Computed values

YBiV2O8 (I-4m2, No. 119) by LDA (remark: doubtful: it includes the strain energy of another functional's geometry) => ΔH_mix relative to BiVO4 (I41/amd) and YVO4 (I41/amd) 6.223 meV/atom